Computed values

[HSE] RuO2 in C2/m, (110) slab, 9.0 Å thick film (remark: doubtful: it includes the strain energy of another functional's geometry): surface formation energy = 1.59 J m-2
[GGA-PBEsol] AuZr2C in P21/m, neutral vacant C site, supercell size: 32 atoms, reference: pure elements: ΔE_f = 2.37 eV
[r²SCAN] PbCaGeO4 in Fdd2 (remark: doubtful): m_e* = 1.42 m_0
[GGA-PBEsol] BiLaTe in Pnma: bulk modulus K = 56 GPa
[GGA-PBEsol] Au6PdCo2 in C2/m: bulk modulus K = 181 GPa
[r²SCAN+rVV10] Sn3Ge4C in P3m1, (11-20) slab, 4.0 Å thick film: WF = 4.53 eV
[HSE] LuCu2Si2 in I4/mmm, (100) surface, 3.9 Å film: WF = 4.13 eV
[HSE] Mn2Fe3Ni3 in P4mm: computed band gap = 0.00 eV